{"formula": "W5N6", "sg": "P63/mcm", "case": "(11-24) surface plane", "xc": "r2SCAN+rVV10", "E_surf [J/m^2]": 3.15}
{"formula": "NaZn2GaTe4", "sg": "I-4", "xc": "MPB, on r2SCAN with the gap of HSE06", "shortest wavelength with anomalous dispersion in a waveguide [nm]": 1063}